[LDA] Cu4HfZn (space group F-43m), -0.5% uniaxial strain along [110]: DOS near E_F (about ±0.2 eV) = 0.196 states/eV per atom
[HLE17] L12 Rh3Ti: DOS near E_F (about ±0.2 eV) = 0.997 states/eV per atom, average Fermi velocity = 3.820 10⁵ m/s
[r²SCAN] AuBaPbZn2 (space group I4mm), on the lattice of BaAuZn2Ge: DOS near E_F (about ±0.2 eV) = 0.344 states/eV per atom, Hill shear modulus = 28.96 GPa, aggregate Young's modulus Y (VRH) = 79.16 GPa, C11 = 154.9 GPa, C12 = 53.89 GPa, C13 = 86.20 GPa
[HLE17] Ru5Ir (space group P4/mmm): DOS near E_F (about ±0.2 eV) = 1.125 states/eV per atom
[SCAN] PdPtV6 (space group Pm-3): DOS near E_F (about ±0.2 eV) = 1.371 states/eV per atom
[r2SCAN+SOC] LuCuBi2 (space group P4/nmm), on the lattice of LuCuSb2: DOS near E_F (about ±0.2 eV) = 0.232 states/eV per atom
[LDA] CN3Nb2Ta2 (space group Cm): DOS near E_F (about ±0.2 eV) = 0.327 states/eV per atom
[r²SCAN] Al2Cu4Ni (space group R-3m), +2.4% uniaxial strain along [11-20]: DOS near E_F (about ±0.2 eV) = 0.356 states/eV per atom, strain energy per atom = 2.096 meV atom⁻¹, σ (uniaxial, tension positive) = 2.461 GPa